When a random alloy of ZrS0.75Se2.25 (P21/m, No. 11) is calculated with HSE06, the theoretical band gap with spin-orbit coupling is 1.27 eV, the theoretical least direct gap is 1.52 eV and the theoretical gap bowing is 0.40 eV.

We ran HSE06 on Ti on Nb's site in Ca2LaNbO6 (Pc) and found that its transition level above valence band (+1/-1) is 1.12 eV and its transition level below conduction band (+1/-1) is 3.98 eV.